Calculated properties

Task: estimate the PBEsol result for Ta$_{12}$Os$_{3}$Ru (I4/mmm).
Answer: density of states within about 0.4 eV of the Fermi level 0.508 states/eV per atom

Task: estimate the r2SCAN result for VCrMo2C2N2 (P-3m1) (on the lattice of TiCrMo2C2N2).
Answer: density of states within about 0.4 eV of the Fermi level 0.410 states/eV per atom

Task: estimate the AM05 result for YAuZn (Pnma).
Answer: density of states within about 0.4 eV of the Fermi level 0.654 states/eV per atom

Task: estimate the r2SCAN result for ordered Ag$_{5}$Te$_{2}$Se$_{0.5}$S$_{0.5}$ (C2) (P = 4.5 GPa).
Answer: density of states within about 0.4 eV of the Fermi level 0.341 states/eV per atom

Q: What does rVV10+SOC give for U$_{4}$B$_{3}$C$_{5}$ (Pmm2)?
A: The density of states within about 0.4 eV of the Fermi level is 1.326 states/eV per atom.

Q: What does r2SCAN give for Nb$_{3}$Ru$_{6}$AlNi$_{2}$ (Immm) (lattice fixed to that of Nb$_{3}$Ru$_{6}$Ti$_{2}$Al)?
A: The density of states within about 0.4 eV of the Fermi level is 1.124 states/eV per atom.

Task: estimate the vdW-DF-cx result for V$_{4}$MoGe$_{3}$ (I4/mcm).
Answer: density of states within about 0.4 eV of the Fermi level 0.730 states/eV per atom

Task: estimate the LDA result for Cu$_{9}$Ni$_{2}$Au (P4/mmm) (lattice fixed to that of Pd$_{9}$Ni$_{2}$Au).
Answer: density of states within about 0.4 eV of the Fermi level 0.699 states/eV per atom